Calculated properties

(101) surface of α-cristobalite SiO₂ with 4.9 Q³ silanols/nm², band of the antisymmetric C-H stretch of CH3 bonded to Si (6 modes per cell) at the reacting site before the step O-SiMe3* + SiH2Cl2 → O-SiH2Cl* + SiMe3Cl (earlier: SiMe3(NMe2) binds at O-H and loses NMe2 as HNMe2), 1.6 nm² cell
functional: r2SCAN+rVV10
average length of the bonds undergoing the stretching vibration: 1.095 Å
interatomic force constant along the bond axis, from the Cartesian Hessian: 30.0 eV/Å²